Simulation summary

- K₃ScB₂O₆ (space group P-3m1, no. 164): r2SCAN0 E_f -2.70 eV per atom
- Rh₇B₃ (space group P6₃mc, no. 186): r2SCAN E_f -0.27 eV per atom
- In₃Cd₂Li₃ (space group Immm, no. 71): r2SCAN+rVV10 E_f -0.25 eV per atom
- Ga₂Au₂Mg (space group P-3m1, no. 164): r2SCAN+rVV10 E_f -0.32 eV per atom
- Ba₃P₂S₈ (space group P-3m1, no. 164): HSE06 E_f -1.41 eV per atom
- Fe7GaAl4 (space group P-3m1): r2SCAN E_f -0.17 eV per atom
- CaHfB₂O₆ (space group R-3, no. 148): r2SCAN E_f -3.20 eV per atom
- InSeBr (space group P2₁/c, no. 14): r2SCAN+rVV10 E_f -0.84 eV per atom
- InCa (space group I4/mmm, no. 139): r2SCAN+rVV10 E_f -0.59 eV per atom
- TaCu₃TeSe₂S (space group Cm, no. 8): HSE06 E_f -0.62 eV per atom
- GaBiO₃ (space group R3c, no. 161): r2SCANh E_f -1.64 eV per atom
- K3GaP2 (space group Ibam): HSE06 E_f -0.47 eV per atom
- Li3Sr3Ni4N4 (space group Immm): LDA E_f -0.69 eV per atom
- ZrTi3Ge4O12 (space group I4mm): HSE06 E_f -2.23 eV per atom
- BaTe₃ (space group P-42₁m, no. 113): r2SCAN E_f -1.07 eV per atom
- CdSb₂S₄ (space group C2/m, no. 12): HSE06 E_f -0.39 eV per atom